Simulation summary

LDA run on In3Al2As5 in Imm2, #44, (100) face, 4.2 Å thin film finished: electron affinity χ = 3.97 eV
LDA run on PdAs2 in C2/c finished: elastic Debye temperature θ_D = 309.8 K
MACE-MPA-0+D3(BJ) (machine-learned potential) run on Cd2In3GaO8 in R-3m, #166 finished: B_0 = 136 GPa
LDA run on Hg2STe in R3m, #160, (11-20) face, 6.6 Å thin film (remark: doubtful: it includes the strain energy of another functional's geometry) finished: surface energy σ = 0.26 J m-2